Relaxed structures from a DFT study of MoI4 adsorbed on Mo(110) precovered with 3.6 C2H5 per nm²

They can include metastable forms and reference structures, such as a clean host or a free molecule. Learned potentials proposed many of the starting structures, and made any amorphous part.

A slab (C8H20I4Mo65), relaxed in rev-vdW-DF2 with the first 32 atoms held:
97
Lattice="10.9074 0 0 -3.6358 10.2836 0 0 0 25" pbc="T T F"
Mo 0 0 6
Mo 2.727 0 6
Mo 5.454 0 6
Mo 8.181 0 6
Mo -0.909 2.571 6
Mo 1.818 2.571 6
Mo 4.545 2.571 6
Mo 7.272 2.571 6
Mo -1.818 5.142 6
Mo 0.909 5.142 6
Mo 3.636 5.142 6
Mo 6.363 5.142 6
Mo -2.727 7.713 6
Mo 0 7.713 6
Mo 2.727 7.713 6
Mo 5.454 7.713 6
Mo 0.909 1.285 8.226
Mo 3.636 1.285 8.226
Mo 6.363 1.285 8.226
Mo 9.089 1.285 8.226
Mo 0 3.856 8.226
Mo 2.727 3.856 8.226
Mo 5.454 3.856 8.226
Mo 8.181 3.856 8.226
Mo -0.909 6.427 8.226
Mo 1.818 6.427 8.226
Mo 4.545 6.427 8.226
Mo 7.272 6.427 8.226
Mo -1.818 8.998 8.226
Mo 0.909 8.998 8.226
Mo 3.636 8.998 8.226
Mo 6.363 8.998 8.226
Mo 8.199 0.002 10.448
Mo 0.912 5.123 10.421
Mo 2.728 7.728 10.439
Mo 2.723 0.013 10.47
Mo 5.468 0.005 10.462
Mo 1.807 2.561 10.451
Mo 4.536 2.576 10.488
Mo 7.273 2.579 10.474
Mo 10.002 2.557 10.472
Mo 3.631 5.148 10.469
Mo 6.349 5.129 10.465
Mo 9.079 5.128 10.476
Mo -2.723 7.712 10.463
Mo -0.002 7.705 10.467
Mo 5.455 7.732 10.473
Mo 7.266 10.264 10.466
Mo 3.645 1.248 12.623
Mo 6.296 1.288 12.605
Mo 9.135 1.302 12.563
Mo 0.018 3.867 12.604
Mo 2.732 3.871 12.631
Mo -0.901 6.404 12.595
Mo 7.277 6.442 12.604
Mo 1.801 6.452 12.61
Mo -1.846 8.936 12.65
Mo 0.986 1.275 12.686
Mo 5.458 3.843 12.685
Mo 8.171 3.881 12.681
Mo 4.508 6.412 12.676
Mo 0.821 9.039 12.693
Mo 3.645 8.964 12.66
Mo 6.401 8.99 12.712
C 2.352 2.002 14.447
C 9.371 2.957 14.363
C 4.307 4.76 14.387
C 7.54 8.01 14.418
H 0.306 0.985 14.598
H -0.483 3.209 14.636
H 7.724 4.462 14.645
H 7.471 6.894 14.647
Mo 2.446 7.873 14.618
H 5.887 9.506 14.644
H 9.31 1.871 14.653
H 2.385 3.07 14.742
H 5.882 3.215 14.702
H 3.241 4.627 14.686
H 4.419 5.868 14.672
H 3.318 1.572 14.816
H -2.334 8.273 14.751
I 0.509 5.712 15.031
I 7.075 0.247 15.13
C 1.193 1.373 15.214
C 8.42 3.761 15.228
C 6.52 8.761 15.245
C 5.199 3.922 15.281
I 0.117 9.207 15.476
H 5.775 8.11 15.722
H 1.52 0.484 15.769
H 7.756 3.119 15.822
H 0.731 2.088 15.913
H 4.613 3.245 15.921
H 5.856 4.539 15.91
H 8.951 4.457 15.895
H 6.987 9.41 16.001
I 3.428 7.149 17.158

A slab (C8H20I4Mo65), relaxed in rev-vdW-DF2 with the first 32 atoms held:
97
Lattice="10.9074 0 0 -3.6358 10.2836 0 0 0 25" pbc="T T F"
Mo 0 0 6
Mo 2.727 0 6
Mo 5.454 0 6
Mo 8.181 0 6
Mo -0.909 2.571 6
Mo 1.818 2.571 6
Mo 4.545 2.571 6
Mo 7.272 2.571 6
Mo -1.818 5.142 6
Mo 0.909 5.142 6
Mo 3.636 5.142 6
Mo 6.363 5.142 6
Mo -2.727 7.713 6
Mo 0 7.713 6
Mo 2.727 7.713 6
Mo 5.454 7.713 6
Mo 0.909 1.285 8.226
Mo 3.636 1.285 8.226
Mo 6.363 1.285 8.226
Mo 9.089 1.285 8.226
Mo 0 3.856 8.226
Mo 2.727 3.856 8.226
Mo 5.454 3.856 8.226
Mo 8.181 3.856 8.226
Mo -0.909 6.427 8.226
Mo 1.818 6.427 8.226
Mo 4.545 6.427 8.226
Mo 7.272 6.427 8.226
Mo -1.818 8.998 8.226
Mo 0.909 8.998 8.226
Mo 3.636 8.998 8.226
Mo 6.363 8.998 8.226
Mo 8.19 0.004 10.417
Mo 0.91 5.123 10.441
Mo 2.719 7.718 10.429
Mo 0.008 0.007 10.452
Mo 5.459 0.007 10.47
Mo -0.897 2.571 10.476
Mo 1.828 2.574 10.466
Mo 4.55 2.565 10.472
Mo 7.269 2.592 10.468
Mo 3.64 5.138 10.496
Mo 6.359 5.149 10.464
Mo 9.079 5.154 10.489
Mo -2.713 7.714 10.459
Mo 0.011 7.697 10.469
Mo 5.455 7.705 10.472
Mo -0.918 10.276 10.467
Mo 3.67 1.313 12.645
Mo 6.382 1.29 12.612
Mo 9.074 1.332 12.586
Mo 0.043 3.811 12.614
Mo 8.19 3.854 12.639
Mo 1.868 6.414 12.641
Mo -0.942 6.469 12.616
Mo -1.79 8.957 12.629
Mo 3.671 8.985 12.644
Mo 6.395 9.055 12.571
Mo 0.95 1.195 12.698
Mo 2.745 3.801 12.662
Mo 5.481 3.83 12.684
Mo 7.273 6.398 12.726
Mo 4.516 6.497 12.67
Mo 0.878 9.039 12.687
C 9.326 3.028 14.392
C 5.816 5.798 14.42
C -3.071 9.833 14.386
H 9.412 1.908 14.545
C 3.87 2.944 14.456
H 3.828 1.817 14.629
H 4.996 3.078 14.597
H -0.503 3.313 14.594
Mo 2.508 7.874 14.643
H 6.803 9.406 14.598
H 0.855 1.808 14.655
H 4.793 6.282 14.676
H 7.843 6.83 14.666
H 5.733 4.776 14.838
H -2.384 9.053 14.803
I 0.469 5.852 15.033
I 7.39 0.158 15.075
C 0.724 0.817 15.221
C 6.864 6.566 15.219
H 7.477 3.356 15.542
I 0.31 9.448 15.462
C 8.561 3.528 15.633
H 6.457 7.52 15.58
C 3.231 3.514 15.735
H 1.627 0.765 15.846
H 2.15 3.318 15.767
H 3.372 4.602 15.81
H 8.726 4.604 15.773
H -0.152 1.003 15.863
H 7.228 5.985 16.078
H 8.905 3.016 16.55
H 3.68 3.058 16.636
I 3.48 7.261 17.198

A slab (C8H20I4Mo65), relaxed in rev-vdW-DF2 with the first 32 atoms held:
97
Lattice="10.9074 0 0 -3.6358 10.2836 0 0 0 25" pbc="T T F"
Mo 0 0 6
Mo 2.727 0 6
Mo 5.454 0 6
Mo 8.181 0 6
Mo -0.909 2.571 6
Mo 1.818 2.571 6
Mo 4.545 2.571 6
Mo 7.272 2.571 6
Mo -1.818 5.142 6
Mo 0.909 5.142 6
Mo 3.636 5.142 6
Mo 6.363 5.142 6
Mo -2.727 7.713 6
Mo 0 7.713 6
Mo 2.727 7.713 6
Mo 5.454 7.713 6
Mo 0.909 1.285 8.226
Mo 3.636 1.285 8.226
Mo 6.363 1.285 8.226
Mo 9.089 1.285 8.226
Mo 0 3.856 8.226
Mo 2.727 3.856 8.226
Mo 5.454 3.856 8.226
Mo 8.181 3.856 8.226
Mo -0.909 6.427 8.226
Mo 1.818 6.427 8.226
Mo 4.545 6.427 8.226
Mo 7.272 6.427 8.226
Mo -1.818 8.998 8.226
Mo 0.909 8.998 8.226
Mo 3.636 8.998 8.226
Mo 6.363 8.998 8.226
Mo 8.194 0.005 10.428
Mo -1.819 5.148 10.423
Mo 0.906 5.124 10.437
Mo 6.361 5.13 10.432
Mo -0.001 7.705 10.447
Mo 2.716 7.71 10.435
Mo 0.003 0.008 10.483
Mo 2.723 0.008 10.456
Mo 5.47 0.002 10.457
Mo -0.902 2.566 10.476
Mo 1.823 2.568 10.499
Mo 4.527 2.577 10.482
Mo 7.267 2.59 10.474
Mo 3.642 5.125 10.514
Mo -2.729 7.719 10.457
Mo 5.451 7.716 10.474
Mo 9.115 1.239 12.648
Mo 6.381 1.29 12.551
Mo -0.04 3.838 12.587
Mo 8.127 3.913 12.596
Mo -0.895 6.392 12.565
Mo 4.549 6.425 12.644
Mo 7.275 6.483 12.594
Mo -1.852 8.978 12.613
Mo 0.849 9.047 12.628
Mo 3.648 8.955 12.648
Mo 0.884 1.284 12.714
Mo 3.662 1.317 12.651
Mo 2.774 3.822 12.707
Mo 1.837 6.437 12.668
Mo 6.387 8.954 12.665
Mo 5.54 3.904 12.807
C -0.266 2.183 14.437
C 7.538 8.042 14.426
C 3.94 3.051 14.45
H 7.754 6.919 14.53
H 1.488 0.758 14.59
H 8.159 4.007 14.623
H 2.038 4.197 14.604
Mo 2.436 7.902 14.604
H -2.324 8.449 14.613
H 9.605 1.907 14.741
H -0.198 3.265 14.72
H 4.975 3.369 14.733
C 7.023 3.884 14.697
H 3.916 1.99 14.793
I 7.438 0.242 14.99
H 6.938 2.876 15.126
I 0.164 6.049 15.136
C 0.739 1.365 15.223
C 2.959 3.901 15.218
H 5.988 5.741 15.319
I 0.235 9.652 15.325
H 3.388 4.851 15.557
C 6.745 8.375 15.7
H 6.427 9.423 15.728
H 0.26 0.592 15.833
C 6.551 4.9 15.754
H 5.829 7.775 15.764
H 1.389 1.972 15.86
H 2.507 3.388 16.08
H 7.391 5.324 16.33
H 5.877 4.417 16.48
H 7.343 8.183 16.608
I 3.301 7.267 17.178

A slab (C8H20I4Mo65), relaxed in rev-vdW-DF2 with the first 32 atoms held:
97
Lattice="10.9074 0 0 -3.6358 10.2836 0 0 0 25" pbc="T T F"
Mo 0 0 6
Mo 2.727 0 6
Mo 5.454 0 6
Mo 8.181 0 6
Mo -0.909 2.571 6
Mo 1.818 2.571 6
Mo 4.545 2.571 6
Mo 7.272 2.571 6
Mo -1.818 5.142 6
Mo 0.909 5.142 6
Mo 3.636 5.142 6
Mo 6.363 5.142 6
Mo -2.727 7.713 6
Mo 0 7.713 6
Mo 2.727 7.713 6
Mo 5.454 7.713 6
Mo 0.909 1.285 8.226
Mo 3.636 1.285 8.226
Mo 6.363 1.285 8.226
Mo 9.089 1.285 8.226
Mo 0 3.856 8.226
Mo 2.727 3.856 8.226
Mo 5.454 3.856 8.226
Mo 8.181 3.856 8.226
Mo -0.909 6.427 8.226
Mo 1.818 6.427 8.226
Mo 4.545 6.427 8.226
Mo 7.272 6.427 8.226
Mo -1.818 8.998 8.226
Mo 0.909 8.998 8.226
Mo 3.636 8.998 8.226
Mo 6.363 8.998 8.226
Mo 8.194 0.008 10.438
Mo 1.832 2.553 10.44
Mo 0.889 5.141 10.449
Mo 2.751 7.699 10.445
Mo 0.013 0.003 10.454
Mo 2.727 0.008 10.48
Mo 5.451 0.01 10.486
Mo 4.54 2.569 10.467
Mo 7.249 2.608 10.456
Mo 9.993 2.578 10.455
Mo 3.632 5.136 10.474
Mo 6.376 5.118 10.489
Mo -1.821 5.153 10.471
Mo 0.015 7.71 10.499
Mo 5.467 7.73 10.453
Mo 8.175 7.71 10.456
Mo 9.039 1.349 12.483
Mo 6.342 1.25 12.638
Mo 2.752 3.82 12.554
Mo 0.032 3.922 12.573
Mo 4.563 6.412 12.612
Mo 7.298 6.455 12.612
Mo 0.972 8.947 12.647
Mo -1.771 9.043 12.605
Mo 3.692 9.011 12.624
Mo 3.638 1.195 12.712
Mo 0.837 1.354 12.682
Mo 5.486 3.813 12.725
Mo -0.926 6.431 12.687
Mo 6.444 9.005 12.669
Mo 8.109 3.841 12.768
Mo 1.816 6.471 12.76
C 10.239 0.683 14.31
C 0.212 5.545 14.396
C -0.291 9.854 14.402
H 9.246 1.167 14.528
H 9.16 3.404 14.456
H -1.56 6.962 14.537
H -1.307 9.383 14.637
H 1.275 1.795 14.668
H 3.387 1.823 14.694
H 0.21 4.46 14.709
H 1.242 5.904 14.711
Mo 3.324 7.484 14.656
H 6.439 9.933 14.686
C 6.93 3.762 14.762
H 0.444 9.092 14.79
H 6.232 2.953 15.038
I 3.732 4.673 15.036
C 0.377 1.336 15.201
H 6.59 4.695 15.216
C -0.775 6.391 15.175
I 6.323 7.404 15.211
I 3.262 10.238 15.223
C 3.503 0.832 15.252
C 8.318 3.43 15.258
H 4.487 0.871 15.725
H 8.385 2.436 15.72
H -0.255 7.18 15.737
H -0.032 2.19 15.762
H 0.793 0.608 15.911
H -1.412 5.82 15.861
H 2.742 0.908 16.039
H 8.679 4.18 15.973
I 2.298 7.258 17.289

A slab (C8H20I4Mo65), relaxed in rev-vdW-DF2 with the first 32 atoms held:
97
Lattice="10.9074 0 0 -3.6358 10.2836 0 0 0 25" pbc="T T F"
Mo 0 0 6
Mo 2.727 0 6
Mo 5.454 0 6
Mo 8.181 0 6
Mo -0.909 2.571 6
Mo 1.818 2.571 6
Mo 4.545 2.571 6
Mo 7.272 2.571 6
Mo -1.818 5.142 6
Mo 0.909 5.142 6
Mo 3.636 5.142 6
Mo 6.363 5.142 6
Mo -2.727 7.713 6
Mo 0 7.713 6
Mo 2.727 7.713 6
Mo 5.454 7.713 6
Mo 0.909 1.285 8.226
Mo 3.636 1.285 8.226
Mo 6.363 1.285 8.226
Mo 9.089 1.285 8.226
Mo 0 3.856 8.226
Mo 2.727 3.856 8.226
Mo 5.454 3.856 8.226
Mo 8.181 3.856 8.226
Mo -0.909 6.427 8.226
Mo 1.818 6.427 8.226
Mo 4.545 6.427 8.226
Mo 7.272 6.427 8.226
Mo -1.818 8.998 8.226
Mo 0.909 8.998 8.226
Mo 3.636 8.998 8.226
Mo 6.363 8.998 8.226
Mo 0.024 0.008 10.433
Mo 8.197 0.026 10.43
Mo -0.896 2.545 10.448
Mo 0.904 5.112 10.428
Mo 2.745 7.707 10.44
Mo 8.163 7.715 10.443
Mo 2.714 0.002 10.461
Mo 5.458 0.012 10.453
Mo 1.845 2.573 10.466
Mo 4.542 2.574 10.479
Mo 7.261 2.604 10.466
Mo 3.638 5.135 10.505
Mo 9.069 5.14 10.479
Mo 6.359 5.154 10.493
Mo -0.01 7.708 10.463
Mo 5.465 7.723 10.484
Mo 9.104 1.303 12.547
Mo 0.04 3.879 12.55
Mo 6.39 1.246 12.615
Mo 3.658 1.293 12.61
Mo 8.163 3.812 12.645
Mo -1.008 6.441 12.597
Mo 1.781 6.373 12.605
Mo 6.395 8.94 12.602
Mo -1.784 9.002 12.633
Mo 0.911 8.956 12.647
Mo 3.625 9.051 12.63
Mo 0.889 1.289 12.701
Mo 2.797 3.815 12.698
Mo 5.455 3.881 12.71
Mo 7.262 6.444 12.754
Mo 4.494 6.534 12.801
H 5.72 8.5 14.426
C 10.377 0.751 14.473
C 3.93 2.903 14.473
C 7.12 4.603 14.46
C 6.168 7.45 14.487
Mo 2.714 7.63 14.525
H 1.508 1.737 14.626
H 3.85 1.769 14.609
H 5.059 2.982 14.567
H 7.466 5.659 14.644
H 9.382 1.189 14.735
H 8.869 3.254 14.71
H 5.148 6.91 14.695
H 6.088 4.617 14.873
I 0.338 5.459 14.905
H 6.711 10.005 14.855
I -0.514 9.232 15.119
I 6.808 0.103 15.213
C 0.556 1.509 15.221
C 8.039 3.731 15.31
H 0.21 2.492 15.564
H 7.489 2.902 15.776
C 3.392 3.468 15.798
H 7.908 7.68 15.806
H 2.305 3.348 15.897
H 3.609 4.541 15.882
C 6.837 7.437 15.881
H 0.952 0.925 16.066
H 8.563 4.314 16.086
H 6.736 6.459 16.374
H 6.356 8.167 16.553
H 3.857 2.96 16.661
I 3.159 7.117 17.212
